First-principles data

DFT-r2SCAN gives the (001) face of magnesium gallium aluminum oxide MgGaAlO₄ in Imma, No. 74 (remark: may be polar) a surface energy per unit area of 2.28 J/m^2. DFT-PBEsol predicts that a neutral V_Pt center in Mg₂₄Pt₁₆Zn₉ intermetallic in R3m, No. 160 has a change in net spin moment caused by a single vacancy of 0.00 Bohr magnetons. DFT-r2SCAN predicts that chalcopyrite GeMgP₂ has a r2SCAN-calculated ε_inf of 8.39. r2SCAN+U predicts that the magnesium nickel oxide Mg₂NiO₃ in P6₃/mmc, No. 194 has a theoretical E_g of 3.82 eV.